Computed values

At the HSE12 level, Cu2Ti (#194) shows a density of states within about 0.4 eV of the Fermi level of 0.394 states/eV per atom, a spin polarisation near the Fermi level of 1.54 % and a largest spin moment on one atom of 1.581 μB.
According to vdW-DF2, Pt5Se7STe2 (#2) (dopants close together) has a density of states within about 0.4 eV of the Fermi level of 0.279 states/eV per atom.
According to r2SCAN, the neutral O vacancy (next to 1 Mo and 1 Ti) in MoTi2Ba3O9 (#164) (30-atom supercell) has a density of states within about 0.4 eV of the Fermi level of 0.347 states/eV per atom.
At the optB86b-vdW level, VTa2N3 (#155) shows a density of states within about 0.4 eV of the Fermi level of 0.111 states/eV per atom and an energy of mixing from TaN and VN in the P-6m2 structure of 21.67 meV/atom.
At the r2SCAN level, Mn on the Zr site in Sn2Ti3Zr3Si (#189) (1/9 substitution) shows a density of states within about 0.4 eV of the Fermi level of 0.565 states/eV per atom, a spin polarisation near the Fermi level of 6.74 %, a net spin moment of the cell of 2.551 μB and a largest spin moment on one atom of 3.973 μB.
At the PBEsol level, Ti4AlC3 (P63/mmc) shows a density of states within about 0.4 eV of the Fermi level of 0.285 states/eV per atom.
At the LDA level, RuRbCsCl4Br2 (#119) shows a density of states within about 0.4 eV of the Fermi level of 0.502 states/eV per atom, a spin polarisation near the Fermi level of -60.90 %, a largest spin moment on one atom of 1.348 μB and an energy of mixing from Rb2RuCl4Br2 and Cs2RuCl4Br2 in the I4/mmm structure of 2.751 meV/atom.
According to BEEF-vdW, a neutral Al-on-Pd antisite (site 3 of 4) in Zr2Pd9Al (P4/mmm) (24-atom cell) has a density of states within about 0.4 eV of the Fermi level of 0.478 states/eV per atom.